Simulation summary

| Formula | Symmetry | System | Functional | Remark | Result |
|---|---|---|---|---|---|
| ligand-exchange pathway from MoO2I2 + SiH2Cl2 to MoH(O)2I + SiHCl2I in the gas phase | - | - | transition-state theory with Eckart tunneling on r2SCAN-D4//ωB97X-D3(BJ) | not checked against measurements | log10 of the high-pressure-limit rate constant (cm³ molecule⁻¹ s⁻¹) at 100 °C -31.1; log10 of the high-pressure-limit rate constant (cm³ molecule⁻¹ s⁻¹) at 200 °C -27.8; log10 of the high-pressure-limit rate constant (cm³ molecule⁻¹ s⁻¹) at 300 °C -25.6; log10 of the high-pressure-limit rate constant (cm³ molecule⁻¹ s⁻¹) at 400 °C -24.1 |
| wurtzite-type Zn0.67Mg0.33O with strontium substituted on 4.17% of the cation sites | - | σ = 0, single SQS configuration, Zn30Mg16Sr2O48 | DFT (PBEsol) | not checked against measurements | a lattice parameter 3.277 Å; lattice constant c 5.195 Å |
| bare wurtzite ZnO(10-10) | - | ordered monolayer of the thiol C10H5F17S (R-SH → RS* + H*, R = 1H,1H,2H,2H-perfluorodecyl, H* on a surface anion) | BEEF-vdW on rev-vdW-DF2 geometries | this kind of calculation missed its lab check | packing density with the lowest energy per molecule among 1.99, 2.39 and 2.98 2.98 molecules/nm² |
| gaseous GaMe2(CF3) | - | name: dimethyl(trifluoromethyl)gallium | ωB97X-D3(BJ) | - | net atomic charge of gallium in the Hirshfeld scheme 0.53 e; Hirshfeld charge on each CH3 ligand -0.13 e; net charge on the trifluoromethyl ligand from Hirshfeld population analysis -0.27 e |
| gas-phase reaction IrI3 + NH3 → IrI2(NH2) + HI | - | - | r2SCAN-D4//PBE0-D3(BJ) | not checked against measurements; the saddle lies below the separated products; a ground state's spin is unsure; the products need a change of spin; the barrier from the reactants' complex may be much higher | one-step activation enthalpy at 298 K relative to the separated reactants 51.1 kJ/mol |
| NTi | Fm-3m | Ru solute, chemical potentials bounded by the elemental phases or spontaneous vacancy formation, competing compounds not considered | DFT (r2SCAN) | not checked against measurements | equilibrium Ea for interstitial diffusion from the ground-state site, Ti-rich 6.20 eV; equilibrium Ea for interstitial diffusion from the ground-state site, N-rich 8.41 eV |
| gas-phase reaction CF3I → CF3 + I | - | - | a collision-limit estimate on ωB97M(2)//PBE0-D3(BJ) | not checked against measurements | log₁₀ of the upper-bound high-pressure-limit rate coefficient in s⁻¹ at 200 °C -7.6; log₁₀ of the upper-bound high-pressure-limit rate coefficient in s⁻¹ at 300 °C -3.4; log₁₀ of the upper-bound high-pressure-limit rate coefficient in s⁻¹ at 400 °C -0.4 |
| InGaZnO4 (amorphous, low density, 5.53 g/cm³) | - | O atom (bonded to 4 In; 3.35 Å from the defect) at an O vacancy holding one H (charge -1; as H on metal; the missing O was bonded to 2 In and 1 Zn; nearest metals Zn at 1.7 Å, In at 1.7 Å, In at 2.3 Å, Zn at 3.2 Å and In at 3.3 Å) | DFT (r2SCAN) | not checked against measurements; a learned potential made the glass; metals trap two of the electrons, and in HSE06 such forms are almost never as stable as charge +1; without the cell's charged background, about 0.2 eV higher per unit of positive charge; with the core hole its sign may differ | O 1s BE shift (initial state only) vs. mean O BE of the defect-free film -0.56 eV; defect-induced initial-state shift in the O 1s binding energy of the same atom -0.20 eV |
| amorphous Ga-Zn oxide (Ga:Zn = 1:5) | - | O vacancy holding one H (charge 0; as H on metal; the missing O was bonded to 4 Zn; nearest metals Zn at 1.9 Å, Zn at 1.9 Å, Zn at 1.9 Å, Zn at 2.7 Å and Zn at 2.9 Å) | DFT (r2SCAN) | not checked against measurements; a learned potential made the glass; it may ionize in a larger cell; this form is never the stable one in HSE06 | In, Ga and H hyperfine-induced ESR width (SD of the full spectrum about its centre) 3.3 mT; residual In, Ga and H hyperfine-induced ESR width without the dominant nucleus (SD of the full spectrum about its centre) 2.5 mT; spin participation number divided by the number of atoms in the cell (N ≈ 150) 0.058 |
| zb-GaN:Ca,Si with Ca on 8.33% and Si on 8.33% of cation sites | - | σ = 0, single SQS configuration, Ga40Ca4Si4N48 | DFT-LDA | not checked against measurements | a lattice parameter 4.485 Å |
| methylated amorphous SiO2 with 2.8 × 10¹⁴ Si-CH3/cm² and 1.4 × 10¹⁴ OH/cm² (SiOCH model) | - | reaction O-H* + Si2H6 → O-SiH3* + SiH4, simulation cell cross-section 1.45 nm² | r2SCAN+rVV10 | not checked against measurements; one patch of a glass that a learned potential made; the slab may have a lower form | reaction energy with the products still adsorbed, referenced to the separated reactants -1.22 eV; ΔEr for non-interacting reactants going to non-interacting products -1.11 eV; reaction energy for desorption of the gaseous product 0.11 eV |
| Al2O3 on InGa3Zn2O8 (both amorphous) | - | Al atom (bonded to 5 O at 1.75 to 2.07 Å; 2.2 Å from the defect's centre; 2.9 Å into the amorphous Al2O3 from the interface) at an O vacancy (charge +2; 5.2 Å into the amorphous Al2O3 from the interface) in a stack | PBEsol ΔSCF on HSE06 geometries | atoms' shifts narrowly missed their lab check; one small model of the interface; the frozen core made Al's shifts 12% off in test molecules | Al 2p CLS vs. the same atom with the defect absent 0.87 eV; initial-state component of the Al 2p CLS vs. the same atom in the defect-free cell 0.89 eV; final-state term of ΔEB(Al 2p) relative to the same atom in the defect-free model -0.02 eV |
| gaseous YCl3(NHMe2) | - | name: trichloro(dimethylamine)yttrium | ωB97M-V//ωB97X-D3(BJ) | - | energy of the optimised cation (weakly bound fragments) relative to the cation at the neutral geometry -1.50 eV |
| amorphous In-Ga-Zn oxide (In:Ga:Zn = 3:2:1) | - | O atom (bonded to 3 In; 3.07 Å from the defect) at an O vacancy holding two H (charge 0; as two H on metals; the missing O was bonded to 2 In, 1 Ga and 1 Zn; nearest metals Zn at 1.9 Å, Ga at 2.1 Å, In at 2.5 Å, In at 3.1 Å and In at 3.6 Å) | LAK on r2SCAN geometries | such values missed their lab check; a learned potential made the glass | ¹⁷O quadrupolar coupling constant C_Q 4.21 MHz |
| Sn-doped polar orthorhombic Hf0.5Zr0.5O2 (Pca2₁) with Sn on 6.25% of cation sites | - | (001) thin film under +2% epitaxial strain, equal biaxial, one Hf15Zr15Sn2O64 SQS supercell, single-domain, Cartesian 1 along the longest lattice vector of the polar cell, 3 along +P with fluorite as the zero of polarization | DFT (PBEsol) | not checked against measurements | stiffness matrix element C44 80 GPa; stiffness matrix element C55 60 GPa; stiffness matrix element C66 98 GPa |
| hydroxylated cubic bixbyite In2O3(111) (initial bridging OH density 3.4 nm⁻²) at an adsorbed HF coverage of 1.1 nm⁻² | - | 1.78 nm^2 surface supercell | r2SCAN+rVV10 | a rebuilt layer, which a real surface needn't reach | back bonds broken per computational cell 1 |
| solid Ta(C2H6NO)2(NMe2)3 (C2H6NO has SMILES CN(C)[O-]) | - | molecular crystal, space group P21/c, 4 formula units per primitive cell | rev-vdW-DF2 | - | average tantalum–oxygen bond length 2.037 Å; average tantalum–nitrogen bond length 2.132 Å; shortest intermolecular O···H distance 2.26 Å; shortest H···H contact between neighboring molecules 2.17 Å; shortest intermolecular O···C distance 3.15 Å |
| hydroxylated (-111) face of monoclinic-phase HfO2 bearing 2.3 terminal and 2.3 bridging OH groups per square nanometer | - | surface O atom (bonded to 3 Hf, and to Cl of the adsorbate; 1.1 Å below the adsorbate-free surface's top heavy atom) beside intact adsorbed ClF3, areal coverage of 0.76 per square nanometer | r2SCAN on r2SCAN+rVV10 geometries | partly dissociated, with a bond stretched by over 18%; at best metastable, as a reacted form is lower | initial-state Bader charge of O (no core hole) -1.07 e; final-state Bader charge of O, including the core-hole charge -0.70 e |
| amorphous oxide with a metal composition of In:Ga:Zn = 4:1:1 | - | O atom (bonded to 2 In and 1 Ga; to 2 In, 1 Ga and 1 Zn without the defect; 2.45 Å from the defect) at an O vacancy (charge +2; the missing O was bonded to 3 In and 1 Ga; nearest metals In at 2.2 Å, In at 2.3 Å, In at 2.4 Å, Ga at 2.4 Å and In at 3.1 Å) | LAK on r2SCAN geometries | such values missed their lab check; a learned potential made the glass | ¹⁷O quadrupolar coupling constant C_Q 4.52 MHz |
| the reaction Rh(MeCp)(chd)* + O* → Rh(MeCp)* + cyclo[CH(O)CHCH2CH2CHCH]* on Rh(211) | - | chd: 1,3-cyclohexadiene | RPBE//rev-vdW-DF2 | the barrier may be too low, as DFT didn't follow the whole path; a lower minimum lies just before the saddle; DFT didn't follow the whole path | activation barrier with respect to the separately adsorbed reactants 1.68 eV |
| the gas-phase dissociative ionization e⁻ + WO2I → WO2 + I⁺ + 2 e⁻ | - | - | B2GP-PLYP-D3(BJ)//ωB97X-D3(BJ) | not checked against measurements; includes a large, rough spin-orbit shift | thermochemical threshold at 0 K 13.89 eV |
| gas-phase ion-pair process e⁻ + Ga(SiH3)2 → Ga(SiH3)⁺ + SiH3⁻ + e⁻ | - | - | r2SCAN-D4//ωB97X-D3(BJ) | not checked against measurements | thermochemical threshold at 0 K 7.63 eV |
| c-BN | - | Ni_{B}, ground-state configuration in each charge state | hybrid DFT (HSE06) | not checked against measurements | isotropic elastic dipole in charge state 0 (positive for lattice expansion) 21.5 eV |
| gas-phase reaction Ti(NMe2)4(OMe2) → Ti(NMe2)4 + Me2O | - | - | PBE0-D3(BJ) | a ligand is only loosely held | Ti-L bond length in the reactant (L = leaving ligand, bound through O) 4.609 Å; total bond order to the leaving ligand (Wiberg-Mayer analysis) 0.00; net charge on the dissociating ligand in the undissociated reactant from Bader analysis -0.01 e; electronic bond dissociation energy without fragment relaxation 22 kJ/mol |
| reaction Al(C2H5)* + H* → Al* + C2H6* on Al-terminated θ-CuAl2(001) | - | - | RPBE//rev-vdW-DF2 | a lower minimum lies just before the saddle | activation barrier with respect to the separately adsorbed reactants 1.34 eV |
| the gas-phase protolysis GeCl4 + CH3OH → GeCl3OCH3 + HCl | - | - | transition-state theory with Eckart tunneling on PBE0-D3(BJ)//ωB97X-D3(BJ) | the same calculation in ωB97M-V missed its lab check on rates | log10 of the high-pressure-limit rate constant (cm³ molecule⁻¹ s⁻¹) at 100 °C -23.2; log10 of the high-pressure-limit rate constant (cm³ molecule⁻¹ s⁻¹) at 200 °C -21.2; log10 of the high-pressure-limit rate constant (cm³ molecule⁻¹ s⁻¹) at 300 °C -19.9; log10 of the high-pressure-limit rate constant (cm³ molecule⁻¹ s⁻¹) at 400 °C -19.0 |
| O vacancy in a stack of orthorhombic Hf0.5Zr0.5O2 between W(001) electrodes | - | d = 1.9 Å from the electrode's outermost plane, interface 2, 1 W + 2 Zr coordination, 7.5×10¹³ cm^-2 | hybrid DFT (HSE06) | one site in one model; only its sign was checked against measurements | electron Schottky barrier shift (positive if the effective work function rises) -0.08 eV |
| the eighth transition state in the aqueous cleavage of the Si-O bond of Si(NH2)2(OH)-OSiH3 (a cluster model of silicon oxynitride) by water (helped by H3PO4) | - | 3 further explicit waters, etchant at 1 mol/L, associative path; at this point: H transfer | ωB97M-V/SMD//B3LYP-D4 | - | Si(central)–O(leaving) Wiberg index 0.44; intrinsic atomic orbital (IAO) charge on the Si center 1.79 e; IAO charge q(O) of the leaving atom -0.91 e |
| gas-phase dissociative electron attachment e⁻ + 2-C5F8 → CF3CCCF2CF2⁻ (rearranged) + F | - | parent molecule: octafluoro-2-pentyne | ωB97M-V//ωB97X-D3(BJ) | not checked against measurements | thermochemical threshold at 0 K 2.48 eV |
| Mo-O bond breaking by H2O in the water-solvated MoO2(OH)-OMoO2OH cluster model of MoO3 | - | hydrolysis in pure H₂O, 3 explicit waters in addition to the reactants | ωB97M-V/C-PCM//B3LYP-D4 | this method missed its lab check; rough, as its top isn't a saddle; the metal has fewer neighbors than in many solids, so may react far more easily than its film; the metal may hold too few waters; ωB97M-V's barriers on metals are below measured ones; forms with a further bridge, which can be much lower, were left out | ΔG‡ at 25 °C (maximum rise in G from the reactants or any prior minimum) 34.2 kJ/mol; log10(k_Eyring/s⁻¹) per bond at 25 °C in pure water 6.8 |
| non-crystalline Ga-Zn oxide of metal composition Ga:Zn = 2:1 | - | O atom (bonded to 2 Ga and 1 Zn; 2.94 Å from the defect) at an O vacancy holding one H (charge +1; as H on metal; the missing O was bonded to 2 Ga and 1 Zn; nearest metals Ga at 1.8 Å, Zn at 2.0 Å, Ga at 2.5 Å, Zn at 3.1 Å and Ga at 3.3 Å) | LAK on r2SCAN geometries | such values missed their lab check; a learned potential made the glass | ¹⁷O quadrupolar coupling constant C_Q 5.60 MHz |
| aqueous equilibrium [Cu(SO4)(H2O)2]⁻ + SO4²⁻ ⇌ [Cu(SO4)2]³⁻ + 2 H2O | - | ligand, in any protonation state: sulfate | PBE0-D3(BJ)/SMD//B3LYP-D4 with 12 explicit outer waters | the same calculation in ωB97M-V/SMD missed its lab check; the method's mean absolute error on like measurements is 2.2 log units | log10 of the complex formation constant at 25 °C -2.0 |